{"formula": "Cu (111), bare", "case": "reaction Ru(C6H6)(chd) → C12H13Ru* + H* (by C-H scission; Ru(C6H6)(chd) = (benzene)(1,3-cyclohexadiene)ruthenium) at a full inhibitor layer of aniline (bound by aniline → C6H6N* + ½ H2; 5.4 per nm²), in-plane cell area 1.48 nm², pressure of the gas 10 Pa", "xc": "transition-state theory on r2SCAN+rVV10", "remark": "not checked against measurements; a surface atom is drawn up, over an unknown barrier; from a constrained structure, not a true saddle; the final products' energy is unknown; with estimated vibrations", "log10(r_net / s⁻¹) per site at 150 °C, competing reactions neglected": -35.2, "log10(r_net / s⁻¹) per site at 250 °C, competing reactions neglected": -28.6, "log10(r_net / s⁻¹) per site at 350 °C, competing reactions neglected": -24.1}
{"formula": "OH-terminated amorphous SiO₂ (4.1 OH nm⁻²)", "case": "reaction O-[C3H9Si]* + Ir(MeCp)(chd) → O-Ir(chd)* + [C3H9Si]MeCp (Ir(MeCp)(chd) = (1,3-cyclohexadiene)(methylcyclopentadienyl)iridium) at a full inhibitor layer of (dimethylamino)trimethylsilane (bound by SiMe3(NMe2) + H* → SiC3H9* + C2H7N; 2.8 per nm²), in-plane cell area 1.45 nm², pressure of the gas 10 Pa", "xc": "transition-state theory on optB88-vdW//r2SCAN+rVV10", "remark": "not checked against measurements; from a constrained structure, not a true saddle; one patch of a glass that a learned potential made; the final products' energy is unknown; the slab has a lower form; with estimated vibrations", "log10(r_net / s⁻¹) per site at 150 °C, competing reactions neglected": -45.1, "log10(r_net / s⁻¹) per site at 250 °C, competing reactions neglected": -36.8, "log10(r_net / s⁻¹) per site at 350 °C, competing reactions neglected": -31.2}
{"formula": "OH-terminated amorphous HfO₂ (6.7 OH nm⁻²)", "case": "tetrakis(dimethylamido)hafnium adsorbed on a full inhibitor layer of octylphosphonic acid (bound by OctPO3H2 + OH* → PC8H17O3* + H* + H2O; 5.0 per nm²), less one molecule per cell,, 1.19 nm² periodic slab model", "xc": "transition-state theory on optB88-vdW//r2SCAN+rVV10", "remark": "not checked against measurements; one patch of a glass that a learned potential made; the reference layer relaxed to a lower form; with estimated vibrations", "log10(k_des/s⁻¹) for molecular desorption at 150 °C": 7.8, "log10(k_des/s⁻¹) for molecular desorption at 250 °C": 10.0, "log10(k_des/s⁻¹) for molecular desorption at 350 °C": 11.4}
{"formula": "clean (100)-oriented TiN surface", "case": "reaction [C4H9S]* + Si2Cl6 → Cl* + [C4H9S]Si(SiCl3)Cl2 at a full inhibitor layer of butanethiol (bound by BuSH → C4H9S* + ½ H2; 5.6 per nm²), in-plane cell area 1.78 nm², pressure of the gas 10 Pa", "xc": "transition-state theory on optB88-vdW//r2SCAN+rVV10", "remark": "not checked against measurements; from a constrained structure, not a true saddle; the reference layer relaxed to a lower form; the top may be a constrained point on the way into the layer; with estimated vibrations", "activation energy for reaction out of the adsorbed state from the Arrhenius equation at 400 °C [eV]": 3.42, "log10[k(400 °C)/s⁻¹] for the adsorbed precursor state reacting": -13.8, "log10 of the reaction probability at 400 °C": -27.7}
{"formula": "bare W(110)", "case": "triethylaluminium adsorbed on a full inhibitor layer of butanethiol (bound by BuSH → C4H9S* + ½ H2; 6.1 per nm²), 1.48 nm² cell", "xc": "r2SCAN+rVV10", "remark": "not checked against measurements", "E_ads of the molecule (negative = bound) [eV]": -0.52}
{"formula": "Ru (0001), bare", "case": "reaction Ru(EtCp)2 → C14H17Ru* + H* (by C-H scission; Ru(EtCp)2 = bis(ethylcyclopentadienyl)ruthenium) at a full inhibitor layer of CF3C2H4SH (bound by CF3C2H4SH → C3H4SF3* + ½ H2; 5.7 per nm²), less one molecule per cell,, 1.57 nm² periodic slab model", "xc": "r2SCAN+rVV10", "remark": "the reference layer relaxed to a lower form", "TS bond length of the reacting C–H pair [Å]": 1.66, "TS bond length of the reacting H–Ru pair [Å]": 1.69, "TS bond length of the reacting C–Ru pair [Å]": 2.32}